When WMoCo (Fddd) is calculated with r2SCAN, the W 5d PDOS at E_F (states/eV/W atom) is 0.56, the Mo 4d PDOS at E_F (states/eV/Mo atom) is 0.68 and the Co 3d PDOS at E_F (states/eV/Co atom) is 0.64.